First-principles data

[GGA-PBEsol] monoclinic AlIn5As6(010) (space group No. 8), 19.2 Å film: VBM depth below vacuum = 4.91 eV
[DFT-LDA] α-mercuric iodide, free-standing 2D crystal, 3 layers: theoretical lowest direct band-gap energy E_dir = 1.264 eV [measured: bulk HgI2 (P42/nmc): band gap = 2.15 eV (298 K)]
[AM05] monoclinic Al10As2Sb5P3 (space group No. 6): volume = 25.2 Å^3/atom
[PET-OMat-S (machine-learned potential)] trigonal Rh3AgCu4 (space group No. 156): bulk modulus B = 162 GPa